{"formula": "CdSO3", "sg": "P2_1/c, No. 14", "xc": "r2SCAN meta-GGA", "crystallographic density Dx [g cm⁻³]": 4.61, "energy relative to competing phases [meV/atom]": 106, "E_coh per atom [eV atom⁻¹]": 3.86}
{"formula": "Sc4Te2Se", "sg": "R-3m", "xc": "GGA-PBEsol", "remark": "the magnetic order is undecided", "largest site-resolved magnetic moment [μB]": 0.19, "μ0M [T]": 0.05, "unsigned degree of spin polarisation at EF [%]": 38, "E(lowest non-FM order) − E(FM) [meV per magnetic atom]": 1}
{"formula": "PbMn15O4F24", "sg": "Cm, No. 8", "xc": "r2SCAN+U", "E_form [eV atom⁻¹]": -2.7}
{"formula": "GdCuO2", "sg": "R-3m", "xc": "r2SCAN+U", "shear modulus [GPa]": 32, "E [GPa]": 89}
{"formula": "As3Se4", "sg": "R-3m, No. 166", "xc": "r2SCAN+D4", "net magnetic moment μ [μB per atom]": 0.0}
{"formula": "ordered GeTe0.5S0.5", "sg": "P2_1/m, No. 11", "xc": "r2SCAN meta-GGA", "B0 [GPa]": 22}
{"formula": "Ti2W", "sg": "P-3m1", "xc": "r2SCAN meta-GGA", "B0 [GPa]": 165}
{"formula": "Ti5Sn3", "sg": "P6_3/mcm, No. 193", "case": "(0001) surface plane", "xc": "DFT-LDA", "vacuum work function [eV]": 3.9}
{"formula": "Y3Sb2Te", "sg": "I4/mmm, No. 139", "xc": "r2SCAN meta-GGA", "E_form [eV atom⁻¹]": -1.5}
{"formula": "Bi2O2(TeO3)", "sg": "Aem2, No. 39", "xc": "r2SCAN+rVV10", "E_form [eV atom⁻¹]": -1.3}
{"formula": "LuY2O2Se2Br", "sg": "I4mm", "xc": "r2SCAN meta-GGA", "crystallographic density Dx [g cm⁻³]": 6.10, "energy relative to competing phases [meV/atom]": 59, "E_coh per atom [eV atom⁻¹]": 5.97}
{"formula": "GaSb7(PO4)8", "sg": "Cm, No. 8", "xc": "rev-vdW-DF2", "net magnetic moment μ [μB per atom]": 0.0}
{"formula": "ZrZn", "sg": "Pm-3m", "case": "(310) surface", "xc": "r2SCAN meta-GGA", "surface energy [J m-2]": 2.0}
{"formula": "CaAs2P", "sg": "P-1", "xc": "r2SCAN meta-GGA", "E_form [eV atom⁻¹]": -0.7}
{"formula": "PrIr2B2", "sg": "Fddd", "xc": "r2SCAN meta-GGA", "crystallographic density Dx [g cm⁻³]": 11.99, "energy relative to competing phases [meV/atom]": -69, "density of states at the Fermi energy [per eV per atom]": 0.40}
{"formula": "Nb2CoGa3", "sg": "P63/mmc", "xc": "r2SCAN meta-GGA", "E_form [eV atom⁻¹]": -0.4}